hydroxylated anatase TiO2(001) surface (4.7 terminal OH/nm²), surface Ti atom (bonded to 5 O, and to C of the adsorbate; 1.5 Å below the adsorbate-free surface's top heavy atom) beside intact adsorbed 1,3-dimethylimidazol-2-ylidene, adsorbate coverage of 0.78 per nm² by r²SCAN on r²SCAN+rVV10 geometries (remark: the real surface's full reconstruction is left out; at best metastable, as a reacted form is lower) → Q_Bader of Ti (ground state) 2.31 e, net Bader charge of the core-ionized titanium atom, core-hole charge included 2.08 e